Calculated properties

* HfIrGe in Pnma, (100) surface, 12.9 Å film: PBEsol density of states within about 0.2 eV of the Fermi level 0.443 states/eV per atom
* BaAg3Sn in I4mm, Cu substituting for Ag (5-fold site), 1 in 15: r²SCAN density of states within about 0.4 eV of the Fermi level 0.408 states/eV per atom
* tetragonal LuAlHF5 in I4mm: PBEsol (remark: doubtful: two programs disagree under PBEsol) calculated band gap 6.5 eV
* tetragonal Pt2ZnGa2 (100) surface in P4/mbm, 6.9 Å thick layer: HSE06 density of states within about 0.2 eV of the Fermi level 0.233 states/eV per atom
* Pt5Zn in P4/mmm, (110) surface, 9.7 Å film: PBEsol (remark: doubtful) density of states within about 0.2 eV of the Fermi level 1.234 states/eV per atom
* hexagonal CaPtGe (10-10) surface in P-62m, 6.1 Å thick layer: r²SCAN surface energy 1.0 J/m²
* Sn2GeSi in I-42d, (110) surface, 6.4 Å film, hydrogen-capped: rev-vdW-DF2 electron affinity 3.6 eV
* rhombohedral TaMo7 in R-3m: r²SCAN lattice constant a 4.479 Å, lattice constant c 21.94 Å, density 11.14 g/cm³, mean distance to the nearest neighbour 2.714 Å, shortest distance between two atoms 2.708 Å
* L12 PdCu3, point defect Li(Cu), site fraction 1/24: r²SCAN lattice constant a 3.673 Å, mean distance from the doped site to its 12 nearest neighbours 2.607 Å, change in volume per atom 0.044 %
* tetragonal Mg2Pd9Au in P4/mmm, point defect Mg(Pd)⁰ (site 1 of 4), 24-atom simulation cell, with respect to the elemental phases: LDA (remark: doubtful: it includes the strain energy of another functional's geometry) defect formation energy -1.8 eV
* RbBeCl3 in Cmc21: PET-OMAD-S (machine-learned potential) energy of formation -1.7 eV per atom
* CaPd4In2 in P42/mnm, (100) surface, 3.9 Å film: PBEsol work function 4.2 eV